r2SCAN run on Hg2 La1 Si2 (space group I4/mmm) finished: calculated energy gap = 0.00 eV
r2SCAN+rVV10 run on Rb2CuGaP2 (space group Pmmn) finished: ΔH_f = -0.47 eV per atom
r2SCAN+rVV10 run on Na1 S7 Si1 Y3 (space group P63) finished: net spin moment = 0.00 μB/atom
r2SCANh run on Rh2TiGa (space group Fm-3m) finished: crystallographic density D_x = 9.64 g/cm³
HSE06 run on TiO2 (space group Fd-3m) finished: calculated energy gap = 3.29 eV [experiment: TiO2 (phase not stated): band gap 3.0 eV (298 K)]
r2SCAN run on As3 Li1 Si6 (space group Cmc21) finished: volume = 20.9 Å³/atom
r2SCAN+rVV10 run on β-tin(II) tungstate finished: net spin moment = 0.00 μB/atom
r2SCAN run on Lu2O2ICl (space group P4mm) finished: energy separation to the next band at the valence band maximum = 1.27 eV, minimum CB to CB+1 separation ΔE_min around the CBM = 0.78 eV, minimum splitting between the top two valence bands near the VBM = 1.09 eV, average in-plane hole effective mass (r2SCAN) = 0.47 m_0
r2SCAN+rVV10 run on ZnSb2O4 (space group I222) finished: ΔH_f = -1.47 eV per atom
HSE06 with spin-orbit coupling run on SrZrN2 (space group R-3m) finished: HSE06 direct–fundamental gap difference including SOC = 0.56 eV, SOC-induced band gap narrowing (HSE06) = 0.02 eV
r2SCAN run on CdZn(CO3)2 (space group P-1) finished: shear modulus μ = 43 GPa, E = 115 GPa
a fit to the RPA's screening (on r2SCAN's bands) run on Ga2 Ge1 Se2 (space group P3m1) finished: range-separation parameter = 1.18 Å⁻¹
r2SCAN run on C1 Se1 Ti2 (space group P63/mmc) finished: net spin moment = 0.00 μB/atom
r2SCAN run on Au3 Ge1 Sr1 (space group P4/nmm) finished: solar absorptivity of a planar surface = 38 %, −ε_1/ε_2 at 300 nm = 0.28, 300 nm reflectivity = 40 %, light transmittance τ_v of a layer of thickness 10 nm under daylight illumination = 30 %
r2SCAN+rVV10 run on SrCoB (space group P4/nmm) finished: ΔH_f = -0.22 eV per atom
r2SCAN run on Na15 Sn4 (space group I-43d) finished: ΔH_f = -0.21 eV per atom
r2SCAN run on Ti6Sn2B (space group P-62m) finished: B_0 = 127 GPa
PBEsol run on N1 P1 Zr2 (space group P63/mmc) finished: volume = 14.8 Å³/atom
r2SCAN+rVV10 run on o-phosphoric anhydride finished: static dielectric constant κ = 4.8
phonons alone in PBEsol, at 300 K run on NbPdAu (space group Imm2) finished: electron λ_mfp(300 K) = 7.3 nm
r2SCAN run on Tl4SiO4 (space group P42/n) finished: net spin moment = 0.00 μB/atom
r2SCAN run on Ac1 Ni1 Sn2 (space group Cmcm) finished: decomposition energy (negative if stable) = -32 meV atom⁻¹, DOS at E_F = 0.45 per eV per atom
r2SCAN+rVV10, averaged at 300 K run on Ga1 P1 S3 Se1 (space group P21/c) finished: mean hole effective mass m_h* = 1.37 m_0
PBEsol, quasi-harmonic to first order run on Cu3 P8 Si5 (space group C2) finished: average linear thermal expansion coefficient at 300 K (PBEsol) = 4.5 ppm/°C, average linear thermal expansion coefficient from 300 to 1000 K calculated with PBEsol = 5.7 ppm/°C, mode-averaged Grüneisen parameter at 300 K calculated with the PBEsol functional = 0.70, thermal pressure coefficient αK_T at 300 K (PBEsol) = 1.37 MPa/K
HSE06+D3 run on Ca1 I4 Sn1 (space group Pmm2) finished: ΔH_f = -1.12 eV per atom
r2SCAN run on MnCu2P2 (space group P-4m2) (remark: the magnetic order is undecided) finished: maximum local magnetic moment = 3.35 Bohr magnetons, net magnetization = 0.00 T, absolute spin polarisation at the Fermi level = 0.0 %, magnetic energy difference ΔE = E_other − E_FM (lowest-energy other order) = -1 meV per magnetic atom
a calculation of effective masses (r2SCAN on HSE06's structure, without spin-orbit coupling) run on LiYS2 (space group R-3m) finished: smallest principal effective mass of holes = 0.45 m_0, m_h* along the heaviest direction = 2.28 m_0, energy separation to the next band at the valence band maximum = 0.23 eV, r2SCAN minimum direct CB1–CB2 splitting near the CBM = 2.79 eV, minimum splitting between the top two valence bands near the VBM = 0.08 eV
r2SCAN run on Cu1 In1 Mg1 (space group F-43m) finished: net spin moment = 0.00 μB/atom
r2SCAN run on Ti3Co3BeB2 (space group P-62m) finished: ΔH_f = -0.59 eV per atom
r2SCAN run on B1 La1 N2 (space group P-6) finished: net spin moment = 0.00 μB/atom
r2SCAN+rVV10 with independent particles and HSE06's gap run on β-copper(I) gallium oxide finished: high-frequency dielectric constant ε_∞ in the independent-particle approximation = 5.08, polarization anisotropy of the absorption onset = 0.14 eV, theoretical maximum solar cell efficiency for a film 500 nm thick = 25.9 %, absorption coefficient at 589 nm = 11.20 per μm
r2SCAN run on Br1 Mg1 N1 Zn1 (space group I212121) finished: crystallographic density D_x = 4.06 g/cm³, atomization energy per atom = 3.17 eV per atom